Calculations on intermetallic Ir2PdGa3 (P4/mmm, No. 123) with r2SCAN yield a reflectivity at 450 nm of 41 %, a reflectivity at 550 nm of 49 %, a reflectivity at 633 nm of 56 % and a reflectivity at 650 nm of 57 %. With r2SCAN, we obtain for intermetallic YAgAl3 (I4mm, No. 107) a reflectivity at 450 nm of 57 %, a reflectivity at 550 nm of 57 %, a reflectivity at 633 nm of 59 % and a reflectivity at 650 nm of 59 %. Calculations on intermetallic CaMg4Ag (Pmma, No. 51) with r2SCAN yield a reflectivity at 450 nm of 80 %, a reflectivity at 550 nm of 80 %, a reflectivity at 633 nm of 77 % and a reflectivity at 650 nm of 76 %. With r2SCAN, we obtain for La2Ni5Si4 (Fmmm) a reflectivity at 450 nm of 41 %, a reflectivity at 550 nm of 44 %, a reflectivity at 633 nm of 43 % and a reflectivity at 650 nm of 43 %. With r2SCAN, we obtain for intermetallic Ba2AgAu4In3 (P-4m2, No. 115) a reflectivity at 450 nm of 61 %, a reflectivity at 550 nm of 66 %, a reflectivity at 633 nm of 65 % and a reflectivity at 650 nm of 66 %. With r2SCAN, we obtain for intermetallic Zr2Be17 (R-3m, No. 166) a reflectivity at 450 nm of 48 %, a reflectivity at 550 nm of 52 %, a reflectivity at 633 nm of 53 % and a reflectivity at 650 nm of 53 %. With r2SCAN, we obtain for CaNiAuSi2 (calcium nickel gold silicide) (I-4m2, No. 119) a reflectivity at 450 nm of 43 %, a reflectivity at 550 nm of 39 %, a reflectivity at 633 nm of 44 % and a reflectivity at 650 nm of 47 %. With r2SCAN, we obtain for intermetallic Sc5Mg2Cu2In (P4/mbm, No. 127) a reflectivity at 450 nm of 51 %, a reflectivity at 550 nm of 53 %, a reflectivity at 633 nm of 51 % and a reflectivity at 650 nm of 51 %. Calculations on Cu3ZnFe4O12 (copper zinc iron oxide) (Im-3, No. 204) with r2SCAN+U yield a reflectivity at 450 nm of 30 %, a reflectivity at 550 nm of 26 %, a reflectivity at 633 nm of 28 % and a reflectivity at 650 nm of 29 %. Calculations on Ti2MnNiRh2Al2 (P-4m2, No. 115) with r2SCAN yield a reflectivity at 450 nm of 54 %, a reflectivity at 550 nm of 53 %, a reflectivity at 633 nm of 52 % and a reflectivity at 650 nm of 51 %. With r2SCAN, we obtain for Y3Mg3PdCuZn (P-6) a reflectivity at 450 nm of 55 %, a reflectivity at 550 nm of 69 %, a reflectivity at 633 nm of 63 % and a reflectivity at 650 nm of 64 %. Calculations on CaIn2SnTe4 (calcium indium tin telluride) (P2/m, No. 10) with r2SCAN+rVV10 yield a reflectivity at 450 nm of 48 %, a reflectivity at 550 nm of 49 %, a reflectivity at 633 nm of 51 % and a reflectivity at 650 nm of 51 %.